First-principles data

* CuZn on ZnO(0001): r2SCAN interface energy 1.11 J/m²
* cubic MgO(100)/orthorhombic OsP2(101) stack: r²SCAN+rVV10 work of separation 0.83 J/m², shortest distance across 2.66 Å, interface dipole -1.55 eV
* interface between In(101) and tungsten carbide-structured MoC(10−11): r²SCAN+rVV10 work of separation 2.31 J/m², work of adhesion (at most twice the metal's surface energy) 1.03 J/m², contact angle 0 degrees, spacing 2.34 Å
* Ta(110) on MoN(10−11) (δ-MoN structure): r²SCAN+rVV10 spacing 1.62 Å
* cubic GaP(110) with a tetragonal CuGaS2(110) overlayer: r²SCAN+rVV10 with HSE06 band edges valence offset (film less substrate) -0.18 eV
* Aea2 Si2CN4(100) on Im-3m Nb(100): r²SCAN+rVV10 (remark: this method missed its lab check) static permittivity of the film's bulk crystal along the normal 5.17, electronic permittivity of the film's bulk crystal along the normal 2.85
* Al(100)–single-layer MoTe2 interface: r²SCAN+rVV10 with HSE06 band edges (remark: this method failed a lab check: a barrier's change between two contacts, against spectra) electron barrier 0.667 eV, hole barrier 0.709 eV
* AgMg(110) on Nb-ended Nb2AlC(0001) (211 MAX structure): r²SCAN+rVV10 work of separation 3.31 J/m², work of adhesion (at most twice the metal's surface energy) 2.18 J/m², contact angle 0 degrees, spacing 2.46 Å